Within r2SCAN+rVV10, a free-standing (001) slab of polar orthorhombic (Pca21) ZrO2 with 4 cation layers (polar axis [001], substitutions of 2 F for one O, 2 per side per 27 Å², surfaces named by the polarization before relaxation) (remark: not checked against measurements; the film left that phase as it relaxed, and what it became depends on the search) is found to have an excess stress per face along the cell's 5.06 Å edge (positive if tensile) of -2.58 N/m, an excess stress per face perpendicular to the cell's 5.06 Å edge (positive if tensile) of -3.52 N/m and a magnitude of the shear excess stress per face along the cell's 5.06 Å edge of 0.01 N/m.